First-principles data

We ran r2SCAN meta-GGA on Sb<sub>2</sub>O<sub>5</sub> (C2/c) and found that its ΔH<sub>f</sub> is -1.4 eV per atom. Experimentally, it has a formation enthalpy of -971.9 kJ/mol (298 K).

We ran r2SCAN meta-GGA on Sr<sub>3</sub>PtPb (Pnma) and found that its ΔH<sub>f</sub> is -0.7 eV per atom.

When Cr<sub>2</sub>P (P-62m) (nonmagnetic calculation) is calculated with r2SCAN meta-GGA, the ΔH<sub>f</sub> is -0.1 eV per atom.

When KHgF<sub>3</sub> (P4/mmm) is calculated with r2SCAN meta-GGA, the ΔH<sub>f</sub> is -2.2 eV per atom.

When BeAl3SiN5 (P1) is calculated with r2SCAN meta-GGA, the ΔH<sub>f</sub> is -1.5 eV per atom.

When KTi2VO6 (P-1) is calculated with r²SCAN+rVV10, the ΔH<sub>f</sub> is -3.0 eV per atom.

We ran DFT (PBE) on CsLi<sub>4</sub>Cl<sub>5</sub> (P4/nmm) and found that its ΔH<sub>f</sub> is -1.9 eV per atom.

When InAlTe<sub>3</sub> (Cc) is calculated with r²SCAN+rVV10, the ΔH<sub>f</sub> is -0.5 eV per atom.

We ran DFT (PBE) on Pd<sub>5</sub>Ga<sub>3</sub> (Pbam) and found that its ΔH<sub>f</sub> is -0.6 eV per atom.

When Mo3NiB3 (Cmcm) is calculated with DFT (PBE), the ΔH<sub>f</sub> is -0.5 eV per atom.

We ran DFT (PBEsol) on LiMn2P2 (I4/mmm) and found that its ΔH<sub>f</sub> is -0.6 eV per atom.

When Na2Ca3Si3O10 (C2/c) is calculated with r2SCAN meta-GGA, the ΔH<sub>f</sub> is -3.1 eV per atom.

When K<sub>4</sub>As<sub>2</sub>O<sub>7</sub> (P1) is calculated with DFT (PBE), the ΔH<sub>f</sub> is -1.7 eV per atom.

We ran r²SCAN+rVV10 on TlAgZr<sub>2</sub>Se<sub>5</sub> (P2<sub>1</sub>/m) and found that its ΔH<sub>f</sub> is -1.1 eV per atom.

When HfNbF<sub>3</sub> (Pmmm) is calculated with r2SCAN meta-GGA, the ΔH<sub>f</sub> is -2.0 eV per atom.

When Pr2Si4N7 (F-43m) is calculated with DFT (PBE), the ΔH<sub>f</sub> is -0.9 eV per atom.

When K3PrS3 (R-3c) is calculated with r2SCAN meta-GGA, the ΔH<sub>f</sub> is -1.7 eV per atom.

When TaWO<sub>5</sub>I (Cm) is calculated with r2SCAN meta-GGA, the ΔH<sub>f</sub> is -2.3 eV per atom.

We ran r2SCAN meta-GGA on A-site-ordered perovskite BaLaCo<sub>2</sub>O<sub>6</sub> and found that its ΔH<sub>f</sub> is -2.2 eV per atom.

When Cr<sub>2</sub>MnSb<sub>3</sub> (P6<sub>3</sub>/mcm) is calculated with r2SCAN meta-GGA, the ΔH<sub>f</sub> is -0.2 eV per atom.

When CsPdBr<sub>3</sub> (Pm-3m) is calculated with r²SCAN+rVV10, the ΔH<sub>f</sub> is -1.1 eV per atom.

We ran r2SCAN meta-GGA on TiCoH3 (Cmcm) and found that its ΔH<sub>f</sub> is -0.3 eV per atom.

When LaIrGe<sub>2</sub>Si (Imm2) is calculated with r2SCAN meta-GGA, the ΔH<sub>f</sub> is -0.8 eV per atom.

We ran r²SCAN+U on LiTiVO<sub>4</sub> (Cmc2<sub>1</sub>) and found that its ΔH<sub>f</sub> is -2.8 eV per atom.